optB88-vdW on rev-vdW-DF2 geometries gives an ordered monolayer of the phosphonic acid C11H23O3P (R-PO(OH)2 → RPO3H* + ½ H2, R = undec-10-enyl) on pristine (0001) facet of Co (remark: not checked against measurements; a small difference, which magnifies errors) an incremental reaction energy per added molecule (3.17 → 3.81 nm⁻², negative if exothermic) of -2.8 eV and an incremental reaction energy per added molecule (3.81 → 4.76 nm⁻², negative if exothermic) of -3.2 eV.
ωB97M-V//ωB97X-D3(BJ) gives GeFCl2⁺ → Cl⁺ + GeFCl in the gas phase (remark: not checked against measurements) a dissociation energy D_0 of 5.84 eV.
r²SCAN ΔSCF on r²SCAN+rVV10 geometries predicts that a Ge atom (bonded to 4 F, and to Cu of the surface) of intact adsorbed GeF4 on bare Cu(111) (coverage 1.14 per nm²) (remark: not checked against measurements; a 3p hole stands in for the 3d one; at best metastable, as a reacted form is lower) has a ΔBE(Ge 3d5/2) vs. Ge bonded to 4 F in gas-phase GeF4, after adding the work function Φ of the adsorbate-free surface of -6.17 eV, an initial-state Ge 3d5/2 binding energy shift (vs. Ge bound to 4 F in gaseous GeF4, work function of the adsorbate-free surface added) of -2.47 eV and a core-hole screening part of ΔEB(Ge 3d5/2) relative to Ge coordinated by 4 F in GeF4(g), with the adsorbate-free work function Φ added of -3.70 eV.
r²SCAN-D4//PBE0-D3(BJ) predicts that the gas-phase reaction BH2Br → BH2 + Br (remark: not checked against measurements) has a ΔH_rxn at 298 K of 437.9 kJ mol⁻¹.
HSE06-D3(BJ)//r²SCAN+rVV10 gives the reaction acetone → C3H5O* + H* (as an enolate) on amorphous Al2O3 with 7.2 OH per nm² (1.11 nm² cell) (remark: not checked against measurements; one patch of a glass that a learned potential made; other bonds change too; the slab has a lower form) a reaction energy to the adsorbed products relative to the separated reactants (annealed surface) of -0.66 eV.
PBEsol + Boltzmann transport with a constant mean free path gives Pt3La7 [P6_3mc] (r2SCAN structure) (remark: not checked against measurements) a three-axis-averaged transverse orbital Δρ/ρ(0) at Bℓ = 100 T nm (ℓ the mean free path) of 5.7 %, a three-axis-averaged transverse orbital Δρ/ρ(0) at Bℓ = 1000 T nm (ℓ the mean free path) of 130 %, an orbital LMR at B × MFP = 100 T nm (mean of three axes) of 2.6 % and an orbital LMR at B × MFP = 1000 T nm (mean of three axes) of 36 %.
r2SCAN gives C solute atom at a CSL interface of Ir(111) and Ti(0001) (one solute atom per 1.02 nm², matched at 16:13 surface cells, rotated by 13.9°, Ti strained by 2.7% and 2.7%) (remark: not checked against measurements; an idealized interface, with no sites tried inside the Ti; the interface's composition is only metastable; a lower structure may exist; the conductor would break within itself first) a free-surface segregation energy from an interstitial site in bulk Ir (negative if bound) (solute on the Ti fracture surface) of -3.48 eV.
r²SCAN+rVV10 predicts that the etch step (*O)2Si(OH)2 + H2O(g) → (*O)Si(OH)3 + *OH (H2O breaking the Si-O back bond) on α-quartz SiO2(0001) with 9.7 geminal OH groups per nm² (1.44 nm² cell) has a Si-O separation at the saddle point (bond formed in the reaction) of 1.74 Å, an O-H separation at the saddle point (bond formed in the reaction) of 1.42 Å, an interatomic O-H distance in the activated complex (bond cleaved by the reaction) of 1.07 Å, an interatomic Si-O distance in the activated complex (bond cleaved by the reaction) of 2.17 Å and a lower bound on the imaginary-mode wavenumber of the transition state of 481 cm⁻¹.